Calculated properties

Compound, Case, Method, Remark, Result
HF2⁻-mediated Mo–O bond scission in the MoO3 model cluster MoO2(OH)-OMoO2OH in water, "6 further explicit waters, etchant at 1 mol/L, a path on which the metal first binds the new group", LC-ωPBE-D3(BJ)/SMD//B3LYP-D4, "this method missed its lab check; the change with temperature is unreliable; the metal has fewer neighbors than in many solids, so may react far more easily than its film; the metal may hold too few waters; ωB97M-V's barriers on metals are below measured ones; forms with a further bridge, which can be much lower, were left out", log10(k_Eyring/s⁻¹) per bond at 80 °C with 1 mol/L etchant 8.6
the aqueous cleavage of the Ge-Si bond of GeH2F-SiH3 (a cluster model of SiGe) by water, "3 further explicit waters, in pure water, direct path with no adduct", PBE0-D3(BJ)/SMD//B3LYP-D4, this method missed its lab check; the change with temperature is unreliable; ωB97M-V's barriers for Ge and SiGe are far above those from measured etch rates, log10 of the per-bond transition state theory rate in s⁻¹ at 80 °C in pure H2O -11.5; log10 of the per-bond transition state theory rate in s⁻¹ at 160 °C in pure H2O -8.4
hydrolytic cleavage of the silicon–oxygen bond of the SiO2 model compound Si(OH)3-OSi(OH)2F by H3O⁺ in aqueous acid, "3 further explicit waters, etchant at 1 mol/L, associative path", ωB97M-V/C-PCM//B3LYP-D4, "this method missed its lab check; the change with temperature is unreliable; a structure keeps a stray imaginary mode; probably too high, as the hydronium must stay beside the bond", log10(k_Eyring/s⁻¹) per bond at 80 °C with 1 mol/L etchant -2.7; log10(k_Eyring/s⁻¹) per bond at 160 °C with 1 mol/L etchant -1.9
OH⁻-mediated Si–Ge bond scission in the SiGe model cluster Si(GeH3)(OH)2-GeH3 in water, "4 further explicit waters, etchant at 1 mol/L, associative path", LC-ωPBE-D3(BJ)/SMD//B3LYP-D4, this method missed its lab check; the change with temperature is unreliable; ωB97M-V's barriers for Ge and SiGe are far above those from measured etch rates, log10(k_Eyring/s⁻¹) per bond at 80 °C with 1 mol/L etchant 3.6
wet-chemical scission of the organosilicate low-k model compound Si(CH3)2(OH)–OSiH3 at its Si–O bond by two molecules of HF in aqueous medium, "3 further explicit waters, etchant at 1 mol/L, its parts already together, associative path", PBE0-D3(BJ)/SMD//B3LYP-D4, this method missed its lab check; the change with temperature is unreliable, log10 of the Eyring rate constant per bond (s⁻¹) at 80 °C and 1 M preassociated etchant -0.6
HF2⁻-induced cleavage of the Si-C bond of SiF3-C2H5 in water (cluster model of an as-deposited or plasma-treated low-k film), "3 further explicit waters, etchant at 1 mol/L, associative path", ωB97M-V/C-PCM//B3LYP-D4, this method missed its lab check; the change with temperature is unreliable, log10(k_Eyring/s⁻¹) per bond at 80 °C with 1 mol/L etchant -6.1
cleavage by aqueous HCl of the Nb–N bond in a NbO(OH)2-NHNbO(OH)2 cluster modeling the oxidized surface of niobium nitride, "3 further explicit waters, etchant at 1 mol/L, its parts already together, a path on which the metal first binds the new group", PBE0-D3(BJ)/SMD//B3LYP-D4, "this method missed its lab check; the change with temperature is unreliable; the metal has fewer neighbors than in many solids, so may react far more easily than its film; the metal may hold too few waters; ωB97M-V's barriers on metals are below measured ones; forms with a further bridge, which can be much lower, were left out", log10 of the Eyring rate constant per bond (s⁻¹) at 80 °C and 1 M preassociated etchant 8.3
the aqueous cleavage of the Si-H bond of SiH2(SiH3)-H (a cluster model of silicon) by water (helped by NH3), "3 further explicit waters, etchant at 1 mol/L, associative path", PBE0-D3(BJ)/SMD//B3LYP-D4, this method missed its lab check; the change with temperature is unreliable, log10(k_Eyring/s⁻¹) per bond at 80 °C with 1 mol/L etchant -0.3
the aqueous cleavage of the Si-N bond of SiH(OH)2-NHSiH3 (a cluster model of silicon nitride) by HF with HCl, "3 further explicit waters, etchant at 1 mol/L, its parts already together, associative path", PBE0-D3(BJ)/SMD//B3LYP-D4, this method missed its lab check; the change with temperature is unreliable; ωB97M-V's Si-N barriers are far below those from measured etch rates, log10 of the Eyring rate constant per bond (s⁻¹) at 80 °C and 1 M preassociated etchant 7.4
cleavage of the Sn–O bond by H3PO4 in water for the Sn(OH)-OSnOH cluster model of SnO, "3 further explicit waters, etchant at 1 mol/L, a path on which the metal first binds the new group", PBE0-D3(BJ)/SMD//B3LYP-D4, "this method missed its lab check; the change with temperature is unreliable; rough, as its top isn't a saddle; the metal has fewer neighbors than in many solids, so may react far more easily than its film; the metal may hold too few waters; ωB97M-V's barriers on metals are below measured ones; forms with a further bridge, which can be much lower, were left out", log10(k_Eyring/s⁻¹) per bond at 80 °C with 1 mol/L etchant 9.0; log10(k_Eyring/s⁻¹) per bond at 160 °C with 1 mol/L etchant 9.4
the aqueous cleavage of the Si-N bond of Si(SiH3)3-NHSiH3 (a cluster model of silicon-rich nitride) by acid hydrolysis with H3O⁺, "3 further explicit waters, etchant at 1 mol/L, associative path", LC-ωPBE-D3(BJ)/SMD//B3LYP-D4, "this method missed its lab check; the change with temperature is unreliable; rough, as its top isn't a saddle; ωB97M-V's Si-N barriers are far below those from measured etch rates", log10(k_Eyring/s⁻¹) per bond at 80 °C with 1 mol/L etchant 5.9; log10(k_Eyring/s⁻¹) per bond at 160 °C with 1 mol/L etchant 5.7
the aqueous oxidation of the Si-Ge bond of SiF3-Ge(SiH3)3 (a cluster model of SiGe) by peracetic acid, "3 further explicit waters, etchant at 1 mol/L, multistep oxidation", LC-ωPBE-D3(BJ)/SMD//B3LYP-D4, this method missed its lab check; the change with temperature is unreliable; ωB97M-V's barriers for Ge and SiGe are far above those from measured etch rates, log10(k_Eyring/s⁻¹) per bond at 80 °C with 1 mol/L etchant 3.4
aqueous oxidation of the Si-Si bond of SiH(OSiH3)2-SiH3 (a cluster model of silicon's native oxide) by H2O2 with F⁻, "3 further explicit waters, etchant at 1 mol/L, its parts already together, multistep oxidation", PBE0-D3(BJ)/SMD//B3LYP-D4, this method missed its lab check; the change with temperature is unreliable, log10 of the Eyring rate constant per bond (s⁻¹) at 80 °C and 1 M preassociated etchant 1.8
the aqueous cleavage of the Ge-O bond of GeH(GeH3)2-OH (a cluster model of germanium) by H3PO4, "3 further explicit waters, etchant at 1 mol/L, associative path", ωB97M-V/SMD//B3LYP-D4, "this method missed its lab check; rough, as its top isn't a saddle", "log10(k_Eyring/s⁻¹) per bond at 25 °C with 1 mol/L etchant 4.0; log_10 of the second-order transition-state theory rate constant per bond in M⁻¹ s⁻¹ (25 °C, dilute limit) 4.0"
hydrolytic cleavage of the titanium–oxygen bond of the TiO2 model compound Ti(OH)3-OTi(OH)3 by H3O⁺ in aqueous acid, "6 further explicit waters, etchant at 1 mol/L, hydrolysis", PBE0-D3(BJ)/SMD//B3LYP-D4, "this method missed its lab check; the change with temperature is unreliable; the metal has fewer neighbors than in many solids, so may react far more easily than its film; the metal may hold too few waters; ωB97M-V's barriers on metals are below measured ones; forms with a further bridge, which can be much lower, were left out", log10(k_Eyring/s⁻¹) per bond at 80 °C with 1 mol/L etchant 5.4; log10(k_Eyring/s⁻¹) per bond at 160 °C with 1 mol/L etchant 5.1
aqueous cleavage of the Si-O bond of SiH2(SiH3)-OH (a cluster model of silicon) by F⁻, "3 further explicit waters, etchant at 1 mol/L, associative path", DLPNO-CCSD(T)/CBS//B3LYP-D4 plus ωB97M-V/SMD solvation, "this method missed its lab check; the change with temperature is unreliable; rough, as its top isn't a saddle", log10(k_Eyring/s⁻¹) per bond at 80 °C with 1 mol/L etchant -1.7
Si-O bond rupture in Si(OH)2F-OH by HF accompanied by HCl in aqueous solution, "3 further explicit waters, etchant at 1 mol/L, its parts already together, associative path", ωB97M-V/C-PCM//B3LYP-D4, this method missed its lab check; the change with temperature is unreliable, log10 of the Eyring rate constant per bond (s⁻¹) at 80 °C and 1 M preassociated etchant 3.8
cleavage of the Ge–O bond by HF in water for the GeH(SiH3)2-OH cluster model of SiGe, "3 further explicit waters, etchant at 1 mol/L, associative path", PBE0-D3(BJ)/SMD//B3LYP-D4, this method missed its lab check; the change with temperature is unreliable, log10(k_Eyring/s⁻¹) per bond at 80 °C with 1 mol/L etchant 2.2
the aqueous cleavage of the Si-O bond of Si(OSiH3)2F-OSiH3 (a cluster model of SiO2) by H3PO4 with H3O⁺, "3 further explicit waters, etchant at 1 mol/L, its parts already together, associative path", r²SCAN-D4/SMD//B3LYP-D4, this method missed its lab check; the change with temperature is unreliable, log10 of the Eyring rate constant per bond (s⁻¹) at 80 °C and 1 M preassociated etchant 0.6; log10 of the Eyring rate constant per bond (s⁻¹) at 160 °C and 1 M preassociated etchant 0.8
"aqueous cleavage of the Si-Si bond of Si(OH)2-Si on an edge of a ten-atom silicon cage capped with H, as on a (100) face (a cluster model of silicon), by water (helped by H3PO4)", "3 further explicit waters, etchant at 1 mol/L, associative path", r²SCAN-D4/SMD//B3LYP-D4, this method missed its lab check; the change with temperature is unreliable, log10(k_Eyring/s⁻¹) per bond at 80 °C with 1 mol/L etchant -0.3; log10(k_Eyring/s⁻¹) per bond at 160 °C with 1 mol/L etchant 0.0
the aqueous cleavage of the Si-Ge bond of SiH2(GeH3)-GeH3 (a cluster model of SiGe) by NH2O⁻, "3 further explicit waters, etchant at 1 mol/L, associative path", PBE0-D3(BJ)/SMD//B3LYP-D4, this method missed its lab check; the change with temperature is unreliable; ωB97M-V's barriers for Ge and SiGe are far above those from measured etch rates, log10(k_Eyring/s⁻¹) per bond at 80 °C with 1 mol/L etchant 4.8
aqueous oxidation of the Ge-H bond of GeH2(GeH3)-H (a cluster model of germanium) by H2O2 with F⁻, "3 further explicit waters, etchant at 1 mol/L, its parts already together, one-step oxidation", LC-ωPBE-D3(BJ)/SMD//B3LYP-D4, "this method missed its lab check; the change with temperature is unreliable; B3LYP-D4 and ωB97M-V disagree, so the saddle may be misplaced; ωB97M-V's barriers for Ge and SiGe are far above those from measured etch rates", log10 of the Eyring rate constant per bond (s⁻¹) at 80 °C and 1 M preassociated etchant -16.7
wet chemical oxidation of the Si-Si bond of Si(OH)3-SiH2F (Si cluster model) with aqueous H2O2, "3 further explicit waters, etchant at 1 mol/L, multistep oxidation", DLPNO-CCSD(T)/CBS//B3LYP-D4 plus ωB97M-V/SMD solvation, this method missed its lab check; the change with temperature is unreliable, log10(k_Eyring/s⁻¹) per bond at 80 °C with 1 mol/L etchant 0.3
aqueous cleavage of the Si-O bond of Si(OH)2-O in the ring Si(OH)2O(SiH2O) (a cluster model of strained SiO2) by HO2⁻ (keeping its O-O bond), "3 further explicit waters, etchant at 1 mol/L, associative path", ωB97M-V/C-PCM//B3LYP-D4, this method missed its lab check; the change with temperature is unreliable; another of the molecules may react from a side branch more easily, log10(k_Eyring/s⁻¹) per bond at 80 °C with 1 mol/L etchant 7.5
acid hydrolysis of the Si–F bond in Si(OH)3-F by aqueous H3O⁺, "6 further explicit waters, etchant at 1 mol/L, associative path", LC-ωPBE-D3(BJ)/SMD//B3LYP-D4, "this method missed its lab check; the change with temperature is unreliable; probably too high, as the hydronium must stay beside the bond", log10(k_Eyring/s⁻¹) per bond at 80 °C with 1 mol/L etchant -0.3; log10(k_Eyring/s⁻¹) per bond at 160 °C with 1 mol/L etchant 0.0
cleavage of the Ge–O bond by HF in water for the Ge(OH)F2-OSiH3 cluster model of oxidized SiGe, "3 further explicit waters, etchant at 1 mol/L, associative path", LC-ωPBE-D3(BJ)/SMD//B3LYP-D4, "this method missed its lab check; the change with temperature is unreliable; another path, with a much lower barrier, may be taken instead", log10(k_Eyring/s⁻¹) per bond at 80 °C with 1 mol/L etchant 7.1
Si–Br bond cleavage by F⁻ in Si(SiH3)3–Br (a cluster model of halogen-etched silicon) in aqueous solution, "2 further explicit waters, etchant at 1 mol/L, associative path", PBE0-D3(BJ)/SMD//B3LYP-D4, "this method missed its lab check; the change with temperature is unreliable; rough, as its top isn't a saddle", log10(k_Eyring/s⁻¹) per bond at 80 °C with 1 mol/L etchant 6.8
Si-O bond-breaking step in wet etching of Ti silicate by aqueous HF (cluster model Si(OH)3-OTi(OH)3), "3 further explicit waters, etchant at 1 mol/L, associative path", PBE0-D3(BJ)/SMD//B3LYP-D4, "this method missed its lab check; the change with temperature is unreliable; the metal has fewer neighbors than in many solids, so may react far more easily than its film; the metal may hold too few waters; forms with a further bridge, which can be much lower, were left out", log10(k_Eyring/s⁻¹) per bond at 80 °C with 1 mol/L etchant 4.7
the aqueous cleavage of the W-O bond of WO2(OH)-OWO2OH (a cluster model of WO3) by H2O2 (keeping its O-O bond), "3 further explicit waters, etchant at 1 mol/L, a path on which the metal first binds the new group", PBE0-D3(BJ)/SMD//B3LYP-D4, "this method missed its lab check; the change with temperature is unreliable; the metal has fewer neighbors than in many solids, so may react far more easily than its film; the metal may hold too few waters; ωB97M-V's barriers on metals are below measured ones; forms with a further bridge, which can be much lower, were left out", log10(k_Eyring/s⁻¹) per bond at 80 °C with 1 mol/L etchant 5.7
cleavage of the Ge–Si bond by HF in water for the Ge(SiH3)(OH)2-SiH3 cluster model of SiGe, "6 further explicit waters, etchant at 1 mol/L, associative path", LC-ωPBE-D3(BJ)/SMD//B3LYP-D4, this method missed its lab check; the change with temperature is unreliable; ωB97M-V's barriers for Ge and SiGe are far above those from measured etch rates, log10(k_Eyring/s⁻¹) per bond at 80 °C with 1 mol/L etchant -12.6
Hf–O bond cleavage of the Hf(OH)3–OY(OH)2(H2O) cluster (a doped/mixed HfO2 model) by HF plus H3O⁺ in water, "3 further explicit waters, etchant at 1 mol/L, its parts already together, a path on which the metal first binds the new group", LC-ωPBE-D3(BJ)/SMD//B3LYP-D4, "this method missed its lab check; the change with temperature is unreliable; the metal has fewer neighbors than in many solids, so may react far more easily than its film; the metal may hold too few waters; ωB97M-V's barriers on metals are below measured ones; forms with a further bridge, which can be much lower, were left out", log10 of the Eyring rate constant per bond (s⁻¹) at 80 °C and 1 M preassociated etchant 5.7
the aqueous cleavage of the W-O bond of WO2(OH)-OWO2OH (a cluster model of WO3) by two HF, "3 further explicit waters, etchant at 1 mol/L, its parts already together, a path on which the metal first binds the new group", r²SCAN-D4/SMD//B3LYP-D4, "this method missed its lab check; the metal has fewer neighbors than in many solids, so may react far more easily than its film; the metal may hold too few waters; ωB97M-V's barriers on metals are below measured ones; forms with a further bridge, which can be much lower, were left out", log10 of the Eyring rate constant per bond (s⁻¹) at 25 °C and 1 M preassociated etchant 4.0